DFT results

At the r²SCAN level, La_Hf–C_O in monoclinic hafnia in P21/c (oxygen site having 3 hafnium neighbours, mean distance 2.08 Å, excess of spin-up over spin-down worth 2 μB at charge +1 and 1 μB at charge 0, charge 0 relaxed to a metastable form) (remark: it has rearranged away from the named sites; one charge is never the lowest (negative U); the host also self-traps holes; such energies were too low in their lab check) shows a vertical emission energy for recombination of a valence band hole with the defect in charge state 0 of 1.15 eV and an E_opt (vertical), hole photoionization to the valence band from charge +1 of 3.32 eV.